Simulation summary

bare a-InGaZnO4, surface Zn atom (bonded to 3 O, and to N of the adsorbate; 1.4 Å below the adsorbate-free surface's top heavy atom) beside intact adsorbed Ta(NMe2)5, surface coverage 0.86 nm⁻²
functional: PBEsol ΔSCF on r2SCAN+rVV10 geometries
remark: its lab check passed, but had no case like this; one small patch, and a learned potential made the glass; partly dissociated, with a bond stretched by over 18%; its calibration, in a metal, may not carry over; at best metastable, as a reacted form is lower; a bond of the surface opens
core-level Zn 2p3/2 binding energy (from the vacuum level of the adsorbate-free surface, calibrated to one measured line): 1026.73 eV

gas-phase electron-impact dissociative ionization ClNO + e⁻ → Cl⁺ + NO + 2e⁻
functional: CCSD(T)//ωB97X-D3(BJ)
remark: not checked against measurements
thermochemical threshold energy at 0 K: 14.43 eV